Simulation summary

With DFT (PBEsol), we obtain for Ti$_{2}$V$_{2}$C$_{3}$ in I4/mmm an electron-phonon resistivity at 300 K of 34.7 uOhm cm.
Calculations on ScCo$_{2}$ZnGe$_{2}$ in P$\bar{3}$m1 with DFT (r2SCAN) yield an electron-phonon resistivity at 300 K of 20.5 uOhm cm.
With DFT (r2SCAN), we obtain for TiTaB$_{2}$ in Amm2 an electron-phonon resistivity at 300 K of 12.0 uOhm cm.
With DFT (r2SCAN), we obtain for Ti$_{2}$MoAlC$_{2}$ in P3m1 an electron-phonon resistivity at 300 K of 44.7 uOhm cm.
With DFT (PBEsol), we obtain for Ti$_{2}$MoAu in P4/mmm an electron-phonon resistivity at 300 K of 26.5 uOhm cm.
With DFT (PBEsol), we obtain for AlB$_{2}$P$_{3}$ in P3m1 (at 7.5 GPa) an electron-phonon resistivity at 300 K of 86.9 uOhm cm.
With DFT (PBEsol), we obtain for TiRuSi in I4mm an electron-phonon resistivity at 300 K of 65.6 uOhm cm.
Calculations on the V-W-Pt compound VWPt2 in #65 with DFT (r2SCAN) yield an electron-phonon resistivity at 300 K of 20.9 uOhm cm.
With DFT (PBEsol), we obtain for HfNb$_{2}$AlC$_{4}$ in Pmmm an electron-phonon resistivity at 300 K of 25.9 uOhm cm.
Calculations on NbW in Cmm2 with DFT (PBEsol) yield an electron-phonon resistivity at 300 K of 6.7 uOhm cm.
Calculations on Y$_{3}$Ir$_{2}$Cu in P4/mmm with DFT (r2SCAN) yield an electron-phonon resistivity at 300 K of 14.6 uOhm cm.
Calculations on Zr$_{2}$Ru$_{3}$In in P4/mmm (on the lattice of Ta2Ru3In) with DFT (PBEsol) yield an electron-phonon resistivity at 300 K of 7.1 uOhm cm.
Calculations on Mg$_{2}$Pt in I4/mcm with DFT (PBEsol) yield an electron-phonon resistivity at 300 K of 8.3 uOhm cm.
Calculations on VMo2SiC4 in P3m1 with DFT (PBEsol) yield an electron-phonon resistivity at 300 K of 86.2 uOhm cm.
Calculations on CaPtIn$_{5}$ in P4/mmm with DFT (r2SCAN) yield an electron-phonon resistivity at 300 K of 14.5 uOhm cm.
With DFT (r2SCAN), we obtain for Ca$_{2}$GaSi in Amm2 an electron-phonon resistivity at 300 K of 36.4 uOhm cm.
With DFT (r2SCAN), we obtain for Zr6CuSn in Pm-3 an electron-phonon resistivity at 300 K of 47.5 uOhm cm.
Calculations on Li$_{2}$AgAl in F$\bar{4}$3m with DFT (PBEsol) yield an electron-phonon resistivity at 300 K of 6.5 uOhm cm.
With DFT (PBEsol), we obtain for Sc$_{3}$PtNi$_{2}$ in P4/mmm an electron-phonon resistivity at 300 K of 10.8 uOhm cm.
With DFT (r2SCAN), we obtain for TaHfMoRh in P4mm an electron-phonon resistivity at 300 K of 18.2 uOhm cm.
With DFT (PBEsol), we obtain for PtAlSn in F$\bar{4}$3m an electron-phonon resistivity at 300 K of 9.4 uOhm cm.
Calculations on Y2GaAl in P4/mmm with DFT (r2SCAN) yield an electron-phonon resistivity at 300 K of 22.4 uOhm cm.
Calculations on WRuNi2 in I4/mmm with DFT (PBEsol) yield an electron-phonon resistivity at 300 K of 35.0 uOhm cm.
Calculations on BaRuIrAs$_{2}$ in I$\bar{4}$m2 with DFT (r2SCAN) yield an electron-phonon resistivity at 300 K of 46.5 uOhm cm.
Experimentally, Ti (P63/mmc) has a resistivity of 42 μΩ cm (bulk). With DFT (PBEsol), we obtain for α-titanium in P6$_{3}$/mmc (remark: doubtful) an electron-phonon resistivity at 300 K of 56.8 uOhm cm.
Calculations on Sr4IrAu in P4/mmm with DFT (PBEsol) (remark: doubtful) yield an electron-phonon resistivity at 300 K of 30.1 uOhm cm.
With DFT (PBEsol), we obtain for BaCuSnGe2 in I4mm an electron-phonon resistivity at 300 K of 15.1 uOhm cm.
Calculations on Sc$_{2}$HfN$_{3}$ in Immm with DFT (r2SCAN) yield an electron-phonon resistivity at 300 K of 10.0 uOhm cm.
With DFT (PBEsol), we obtain for SrPtAl in P$\bar{6}$2m (on the lattice of CaPtAl) an electron-phonon resistivity at 300 K of 45.9 uOhm cm.
Calculations on Sc$_{4}$Ru$_{3}$In in P4/mmm with DFT (PBEsol) yield an electron-phonon resistivity at 300 K of 13.5 uOhm cm.
With DFT (PBEsol), we obtain for Hf$_{2}$GeAs$_{3}$ in P$\bar{4}$m2 an electron-phonon resistivity at 300 K of 32.8 uOhm cm.
Calculations on the Ti-Mo-Ir-Co compound TiMoIr3Co3 in #115 with DFT (r2SCAN) yield an electron-phonon resistivity at 300 K of 14.9 uOhm cm.